Calculated properties

formula	space group	lab value	functional	result
SrB2S4	R-3	-	HSE06	theoretical E<sub>g</sub> (direct) 3.94 eV
monoclinic In<sub>2</sub>Zr<sub>3</sub>S<sub>8</sub>Br<sub>2</sub>	C2/m	-	r2SCAN+rVV10	theoretical E<sub>g</sub> (direct) 1.52 eV
triclinic Cs<sub>2</sub>NaAs<sub>7</sub>	P1	-	r2SCAN+rVV10	theoretical E<sub>g</sub> (direct) 1.61 eV
WOBr3	P42nm	-	HSE06	theoretical E<sub>g</sub> (direct) 1.36 eV
rhombohedral RbSnI<sub>3</sub>	R3c	-	HSE06	theoretical E<sub>g</sub> (direct) 1.17 eV
orthorhombic TlCuThTeSe<sub>2</sub>	Cmcm	-	r2SCAN+rVV10	theoretical E<sub>g</sub> (direct) 1.72 eV
CuPt-ordered InGaP<sub>2</sub>	-	band gap = 1.85 eV (CuPt-ordered, 298 K, ordered alloy, smallest gap observed)	HSE06	theoretical E<sub>g</sub> (direct) 1.49 eV; density 4.45 g/cm3; energy above the convex hull of competing phases 40 meV atom⁻¹
NaSbO3	Pm-3m	NaSbO3 (R-3): density = 4.8 g/cm³ (powder, commercial grade, about 95% pure); NaSbO3 (ilmenite, R-3): band gap = 3.6 eV	HSE06	theoretical E<sub>g</sub> (direct) 2.69 eV; density 5.42 g/cm3; energy above the convex hull of competing phases 138 meV atom⁻¹